DFT results

| crystal | space group | theory | volume-normalised absorption cross-section of a small spherical particle in water over 400–700 nm [μm²/μm³] | volume-normalised absorption cross-section of a small spherical particle in water over 700–1350 nm [μm²/μm³] |
|---|---|---|---|---|
| HfTiAuN | Cmcm | r²SCAN | 15 | 4.7 |
| YPdTl | P-62m | r²SCAN | 15 | 6.0 |